DFT results

[r2SCAN meta-GGA] rhombohedral Co3 Ni1 Ti2 in R-3m: ε2^inter(0.5 eV) = 70, ε2^inter(0.75 eV) = 60, ε2^inter(1 eV) = 59, ε2^inter(1.25 eV) = 57, ε2^inter(1.5 eV) = 39, ε2^inter(2 eV) = 23